First-principles data

a-InGaZnO₄ cooled at a rate of 3 × 10¹² K/s, Zn atom (neighbours O at 1.93, 2.01 and 2.11 Å; H at 1.78 Å; nearest metal Ga at 2.79 Å; 1.66 Å from the defect) at an O vacancy holding one H (charge -1; as H on metal; the missing O was bonded to 2 In, 1 Ga and 1 Zn; nearest metals Zn at 1.7 Å, Ga at 1.7 Å, In at 2.0 Å, In at 2.3 Å and Zn at 3.2 Å) by HSE06 ΔSCF on r2SCAN geometries (remark: not checked against measurements; a learned potential made the glass; it may ionize in a larger cell; metals trap two of the electrons, and in HSE06 such forms are almost never as stable as charge +1; without the cell's charged background, about 0.2 eV higher per unit of positive charge) → core-level Zn 2p binding-energy shift (relative to its element's mean in the defect-free film) 0.08 eV